Computed values

PBE gives GaAlAs2 in P-4m2 (under +2% of biaxial strain in the (001) plane) a cell parameter a of 4.144 Å and a unit-cell parameter c of 5.649 Å. r2SCAN gives Mo substituting for Nb (site 1 of 3) in TaNb2P3 in C2, no. 5 (Mo doping level: 25%) a cell parameter a of 4.695 Å, a unit-cell parameter b of 11.32 Å, a unit-cell parameter c of 7.424 Å, an average bond length at the dopant site (6 nearest neighbors) of 2.508 Å and a volume change per atom of -1.729 %. PBE predicts that Al substituting for Si (site 4 of 4) in IrPt2PdSi4 in Pm (6.25% Al) has a cell parameter a of 5.571 Å, a unit-cell parameter b of 3.559 Å, a unit-cell parameter c of 6.081 Å, an average bond length at the dopant site (8 nearest neighbors) of 2.630 Å and a volume change per atom of 0.258 %. PBE gives KZn4AsO3 in P-6m2, no. 187 a cell parameter a of 6.492 Å, a unit-cell parameter c of 4.217 Å, a D_calc of 4.570 g/cm3, a mean NN distance of 2.122 Å and an average distance d_avg from Zn to the 2 nearest atoms of 1.970 Å. PBEsol gives Sb substituting for Cd in CdZnTiSe4 in I-4, no. 82 ((001)-oriented, in-plane biaxial strain of -3%, 1 of 5 sites doped) a cell parameter a of 5.401 Å, a unit-cell parameter c of 11.92 Å, an average bond length at the dopant site (4 nearest neighbors) of 2.724 Å and a volume change per atom of 0.972 %. PBEsol gives In substituting for Pb (4-fold site) in antiferroelectric orthorhombic lead hafnium oxide (1 in every 8 substituted) a cell parameter a of 5.810 Å, a unit-cell parameter b of 11.63 Å, a unit-cell parameter c of 8.151 Å, an average bond length at the dopant site (4 nearest neighbors) of 2.295 Å and a volume change per atom of -1.002 %. PBE gives As substituting for Si in Ti2SiGe in Pmmm, no. 47 (1 in every 8 substituted) a cell parameter a of 3.668 Å, a unit-cell parameter b of 3.747 Å, a unit-cell parameter c of 4.551 Å, an average bond length at the dopant site (12 nearest neighbors) of 2.883 Å and a volume change per atom of 1.261 %. PBEsol gives Al5P3Sb2 in I-4m2, no. 119 a cell parameter a of 4.064 Å and a unit-cell parameter c of 28.67 Å. PBEsol gives LiVF3 in R3c, no. 161 a cell parameter a of 5.146 Å and a unit-cell parameter c of 14.00 Å. rev-vdW-DF2 gives Co substituting for Cu in CuFeSe2 in P4/nmm (25% Co) a cell parameter a of 3.671 Å, a unit-cell parameter c of 11.07 Å, an average bond length at the dopant site (8 nearest neighbors) of 2.475 Å and a volume change per atom of 0.103 %. rev-vdW-DF2 predicts that As substituting for Sb (next to 6 Te) in GeSb2STe3 in R3m (1 in 8) has a cell parameter a of 4.171 Å, a unit-cell parameter c of 39.73 Å, an average bond length at the dopant site (6 nearest neighbors) of 3.038 Å and a volume change per atom of -1.206 %. r2SCAN gives TiSn3S8 in R-3m, no. 166 a cell parameter a of 7.371 Å and a unit-cell parameter c of 17.49 Å.